When ReLuCa2O6 in P21/c is calculated with r2SCAN, the mean Bader charge (Ca) is 1.60 e, the mean Bader charge (Lu) is 2.17 e, the mean Bader charge (Re) is 2.56 e and the mean Bader charge (O) is -1.32 e.

When BiSn2Ga in R3m is calculated with r²SCAN+rVV10, the width of hyperbolic range is 0.00 eV and the mean interband ε2 from 800 to 2500 nm is 72.

When Ru4IrGa5 in P4/mmm is calculated with r2SCAN, the volume is 13.5 Å³ per atom.

We ran r2SCAN on W4Sr7O19 in C2/m and found that its electron density of states mass is 3.9 m_e, its effective density of conduction states at 300 K is 2e+20 per cm³, its distance to the next conduction band is 0.01 eV, its hole mass is 12 m_e, its hole density of states mass is 10 m_e and its effective density of valence states at 300 K is 8.2e+20 per cm³.